Computed values

Q: What does DFT (r2SCAN) give for Sr2PtAg3Sn4 (P-4m2, No. 115)?
A: The interband ε2 at 3 eV is 9.3 and the interband ε2 at 5 eV is 5.6.

Task: estimate the DFT (r2SCAN) result for Mg2NiIr (Fm-3m, No. 225).
Answer: interband ε2 at 3 eV 7.1 and interband ε2 at 5 eV 5.9